Simulation summary

crystal & symmetry & system & functional & remark & result & experiment \\
\hline
rutile VO$_{2}$ & P4$_{2}$/mnm & - & DFT-PBEsol & - & a-axis lattice constant 4.554 angstrom; c-axis length 2.816 angstrom; theoretical density 4.717 g/cm³; average nearest-neighbor distance 1.913 angstrom; d$_{min}$(O–first shell) 1.913 angstrom; maximum first-shell O–neighbour separation r$_{max}$ 1.925 angstrom & a = 4.554, c = 2.85 Å (VO2 (R), rutile), density 4.65 g/cm³ (tetragonal, theoretical density) \\
ReSTe & - & sheet & DFT-r2SCAN & doubtful & electron work function 3.86 eV & - \\
TaRuAgCo & Pmmm & - & DFT-r2SCAN & doubtful: it includes the strain energy of another functional's geometry & E$_{form}$ 0.11 eV atom⁻¹ & - \\
monoclinic ordered ZrS$_{1.25}$Se$_{0.75}$ & Cm & - & DFT-PBE & - & mean atomic volume 24.7 Å^3/atom & - \\
WMo2VS8 & Pm & - & r²SCAN+D3(BJ) & - & E$_{form}$ -0.88 eV atom⁻¹ & - \\
orthorhombic perovskite AlScO$_{3}$ & - & - & DFT-PBEsol & doubtful: the differences between the cells may be largely numerical noise or rounding & m$_{e}$* 2.84 m_0 & - \\
orthorhombic ordered Zr$_{0.5}$Ti$_{0.5}$Si$_{2}$ & Amm2 & +3% isotropic strain within the (001) plane & DFT-r2SCAN & - & calculated E$_{gap}$ 0.00 eV & - \\
fcc Au & - & - & DFT (LDA) & - & C$_{44}$ 38.11 GPa; Voigt-Reuss-Hill Poisson ratio ν$_{VRH}$ 0.439; v$_{L}$ (polycrystal) 3.419 km/s; aggregate shear-wave velocity V$_{S}$ 1.132 km/s; elastic Debye temperature θ$_{D}$ 150.5 K & C44 42 GPa (fcc, 298 K), Poisson's ratio 0.412 (treated as isotropic solid), longitudinal speed of sound 3200 m/s (typical value), transverse speed of sound 1.2 km/s (approximate), Debye temperature 162 K (0 K, from elastic constants) \\
ZrHf$_{2}$S$_{2}$Se$_{4}$ & - & 2D slab, in-plane uniaxial ε = +1.5%, ⊥ shortest lattice translation & DFT-r2SCAN & doubtful & m$_{e}$* 0.44 m_0 & - \\
rhombohedral Ga$_{2}$CS & R3m & +2% strain applied along the [0001] axis & DFT-PBEsol & - & calculated minimum direct band gap 1.063 eV & - \\
TiGeSi & Fdd2 & +1.5% uniaxial strain along [010] & MACE-MPA-0 (machine-learned potential) & - & mean atomic volume 15.1 Å^3/atom & - \\
LaBiGa2O6 & P4/mmm & - & RPBE & doubtful & m$_{e}$* 0.45 m_0 & - \\
trigonal SnZnCu$_{2}$O$_{4}$ & P$\bar{3}$m1 & - & DFT-PBEsol & - & mean atomic volume 13.1 Å^3/atom & - \\
orthorhombic TiSiO$_{4}$ & Cmmm & (010) in-plane biaxial strain of -2.25%, no out-of-plane cell relaxation & DFT-PBE & - & calculated minimum direct band gap 1.111 eV & - \\
tetragonal SrKN & P4$_{2}$/mmc & - & PET-MAD-S 1.6 (machine-learned potential) & - & E$_{form}$ 0.23 eV atom⁻¹ & - \\
Cd5HgSe6 & P3m1 & - & PET-OMat-S (machine-learned potential) & - & E$_{form}$ -0.55 eV atom⁻¹ & - \\
BiSb$_{3}$Se$_{4}$Te$_{2}$ & - & 2D slab & DFT-PBEsol & - & a-axis lattice constant 4.104 angstrom; cell length b 7.122 angstrom; average nearest-neighbor distance 2.838 angstrom; z$_{max}$ − z$_{min}$ of the atomic positions 7.178 angstrom & - \\
ZrTi3O8 & Cm & - & vdW-DF-C09 & - & calculated E$_{gap}$ 2.28 eV & - \\
monoclinic PtTi$_{3}$Si$_{4}$ & Pm & - & DFT-PBEsol & - & mean atomic volume 14.5 Å^3/atom & - \\
Li2NbAsO6 & R-3 & - & DFT-PBE & - & m$_{e}$* 0.73 m_0 & - \\
NbW3SSe7 & P3m1 & - & PBE+D3(BJ) & - & a-axis lattice constant 3.297 angstrom; c-axis length 25.27 angstrom; theoretical density 8.584 g/cm³; average nearest-neighbor distance 2.529 angstrom; d$_{min}$(W–first shell) 2.430 angstrom; maximum first-shell W–neighbour separation r$_{max}$ 2.547 angstrom & - \\
trigonal MoCrN$_{2}$ & P3m1 & - & DFT-PBE & doubtful & mean atomic volume 9.2 Å^3/atom & - \\
monoclinic Al$_{2}$GaYN$_{4}$ & Pm & - & DFT (LDA) & - & calculated E$_{gap}$ 2.11 eV & - \\
trigonal ordered Ge$_{0.625}$Si$_{0.375}$ & P3m1 & at p = 2 GPa & GFN1-xTB (tight binding) & - & mean atomic volume 22.8 Å^3/atom & - \\
TeMoO6 & Pmm2 & - & SevenNet-l3i5 (machine-learned potential) & without LO-TO splitting & highest optical phonon frequency at Γ 788 cm-1 & - \\
tetragonal NbHfSr$_{2}$O$_{6}$ & P4/mmm & - & DFT-PBEsol & - & theoretical density 6.743 g/cm³; average nearest-neighbor distance 2.190 angstrom; a-axis lattice constant 4.053 angstrom; c-axis length 8.133 angstrom; average distance from the Nb site to its 6 nearest neighbors 2.021 angstrom & - \\
cubic TlCsCl$_{3}$ & Fm$\bar{3}$m & ε = +2% along [111], all other strain components zero & DFT-r2SCAN & - & average nearest-neighbor distance 2.918 angstrom; d$_{min}$(Cl–first shell) 2.614 angstrom; maximum first-shell Cl–neighbour separation r$_{max}$ 2.614 angstrom & - \\
trigonal AlCo & P$\bar{3}$m1 & in the unit cell of CoFe & PW91 & - & electronic density of states near the Fermi level (within about 0.4 eV) 0.882 states/eV per atom & - \\
orthorhombic Pd$_{3}$Rb$_{2}$Te$_{4}$ & Fddd & - & LAK & doubtful: it includes the strain energy of another functional's geometry & E$_{form}$ -0.72 eV atom⁻¹ & - \\
orthorhombic CsB$_{2}$C$_{6}$ & Amm2 & +1.6% strain applied along the [010] axis & DFT-PBE & - & maximum first-shell C–neighbour separation r$_{max}$ 1.539 angstrom; strain averaged over the two transverse directions -0.213 % & - \\
perovskite MgGeO3 & Pnma & - & DFT-PBEsol & - & E$_{form}$ -2.18 eV atom⁻¹ & MgGeO3 (phase not stated): formation enthalpy -1208.3 kJ/mol, or -2.5046 eV/atom (298 K) \\
Ca2TiNbO6 & P4/mmm & - & DFT-r2SCAN & - & mean atomic volume 12.2 Å^3/atom & - \\